DFT results

According to PBE+D3(BJ), a sheet of 2H-PbI2 (P-3m1) (3 layers) has a cleavage energy of 0.21 J/m2.
According to PBE+D3(BJ), a sheet of Ti2Te2P (R-3m) (2 layers) has a cleavage energy of 0.66 J/m2.
At the PBEsol+D3 level, a 2D sheet of trigonal Cd2PCl (P3m1, no. 156) (2-layer stack) shows a cleavage energy of 0.45 J/m2.
According to non-SCC DFTB+LJ (tight binding), a sheet of BN (P-6m2) (2 layers) (remark: doubtful: it includes the strain energy of another functional's geometry) has a cleavage energy of 0.60 J/m2.
According to PBE+D3(BJ), a 2D sheet of monoclinic Ta2PdS6 (C2/m, no. 12) (2-layer stack) has a cleavage energy of 0.53 J/m2.
At the PBE+D3(BJ) level, a sheet of Sb2Se3 (Pnma) (2 layers) shows a cleavage energy of 0.56 J/m2.
According to SevenNet-l3i5+D3(BJ) (machine-learned potential), a sheet of BiSbSeTe2 (R3m) (1 layer) has a cleavage energy of 0.42 J/m2.
At the PBE+D3(BJ) level, a sheet of PdNb2O3S3 (Cm) (1 layer) shows a cleavage energy of 0.43 J/m2.